Simulation summary

crystal & space group & theory & atomic volume [Å3/atom] \\
\hline
RbPa2SbS8 & Cm & r2SCAN+rVV10 & 25.3 \\
copper gold silicide (Cu$_6$AuSi$_2$) & C2/m, monoclinic & r2SCAN & 13.0 \\
titanium cobalt telluride (Ti$_6$CoTe$_2$) & P$\bar{6}$2m, hexagonal & r2SCAN & 17.2 \\
Ti-Mn compound Ti$_3$Mn & Immm, orthorhombic & r2SCAN & 15.2 \\